compound & symmetry & case & functional & remark & substitution energy [eV] \\
\hline
La2Pd4AgSi3 & P-4m2 & Au substituting for Pd (site 2 of 3), 1 in 16 & PBEsol & - & 0.57 \\
Co₂Al₅ & P6₃/mmc & point defect Ti(Al) (next to 6 Al and 6 Co), substituted fraction x = 1/20 & WC & doubtful: it includes the strain energy of another functional's geometry & 0.18 \\